DFT results

DD-RSH-CAM with spin-orbit coupling run on KY₂SbTe₂ in P3̄m1, trigonal finished: theoretical band gap = 0.60 eV
r2SCAN run on BaSr₃Cu₁₂O₁₆(0 0 1) surface in Immm, orthorhombic finished: surface energy = 0.65 J/m2
r2SCAN run on Ca₃Lu₃Ir₃PtGe₂Si₄ in Cm, monoclinic, Heᵢ finished: binding energy of one added He atom = -0.99 eV, volume that one added He atom takes up = 2.7 Å³, change of the cell's net moment with one He atom added = 0.00 μB
r2SCAN run on HfSi in Cmcm, orthorhombic finished: mean surface energy of the equilibrium shape = 1.69 J/m², share of the equilibrium shape on its main form of face = 71 %, flatness of the equilibrium shape = 1.03, elongation of the equilibrium shape = 1.14, sphericity of the equilibrium shape = 0.89, formation energy of a 5 nm particle = -0.614 eV per atom
r2SCAN run on rock-salt CaTe in Fm3̄m, cubic finished: density = 4.29 g/cm³, energy above competing phases = -1006 meV/atom, cohesive energy = 4.10 eV/atom; vs lab value: density 4.33 g/cm³ (B1), cohesive energy 662 kJ/mol (heats of formation)
r2SCAN run on CoNi₃Sb₄ in Pmma, orthorhombic finished: largest atomic moment = 0.71 μB, magnetisation = 0.00 T, size of the spin polarisation at Fermi level = 0.00 %, lead of parallel spins over the best other order = -6 meV per magnetic atom
HSE06 run on KLaCu₄O₈ in I4̄m2, tetragonal finished: net moment = 0.00 μB/atom
r2SCAN+rVV10 run on La₆YBiO₁₂ in R3̄, rhombohedral finished: net moment = 0.00 μB/atom
r2SCAN run on Ba2Sr2Ca2H7Cl4F in Pmm2 finished: energy of formation = -1.71 eV/atom
r2SCAN run on Zr₂₄IrO₄₇ in P1, triclinic finished: density = 5.98 g/cm³, energy above competing phases = 82 meV/atom, cohesive energy = 7.45 eV/atom
r2SCANh run on NaAg16Hg6RuSi8O32 in C2 (remark: the magnetic order is undecided) finished: largest atomic moment = 1.77 μB, magnetisation = 0.04 T
HSE06 run on Al₅As₃S₃ in Pna2₁, orthorhombic finished: theoretical band gap = 3.10 eV
HSE06 run on Cs₂BaSrH₆ in P2₁/c, monoclinic finished: theoretical band gap = 3.49 eV
r2SCAN+rVV10 run on CsIn2GaTh3Te3 in Immm, (001) surface, another cut finished: surface energy = 0.42 J/m2
r2SCAN run on PtV₂O₆ in C2/c, monoclinic finished: volume = 13.8 Å³/atom
r2SCAN run on SrRuSi2 in Cmcm finished: shear modulus = 59 GPa, Young's modulus = 144 GPa